Computed values

At the LDA on r2SCAN+rVV10 geometries level, a slab model of the orthorhombic Pca21 Hf$_{0.5}$Zr$_{0.5}$O$_{2}$ (101) surface (free-standing, 4 cation layers) (P ∥ c, alt. Hf/Zr planes, 1×2 cell, 1 O²⁻ per 74 Å² relocated from (−) face to (+) face) (remark: not checked against measurements; the bare film is only metastable; it may have no barrier to the lower form; only metastable) shows a (E − E$_{bare}$)/N for N charge pairs placed on the film's surfaces of 0.026 eV. According to one-shot HSE06 on r2SCAN+rVV10 orbitals and geometries, an unsupported 6-cation-layer HfO$_{2}$ (110) slab cleaved from the tetragonal P42/nmc phase (Miller indices referred to a 3.6 × 3.6 × 5.2 Å cell, NH substituted for O, 1 per 26 Å² surface cell on each side) (remark: not checked against measurements; the film left that phase as it relaxed, and what it became depends on the search; the bare film was held to its symmetry) has an E(products) − E(reactants) per O replaced by NH when the bare slab reacts with NH$_{3}$ and liberates H$_{2}$O of -0.319 eV.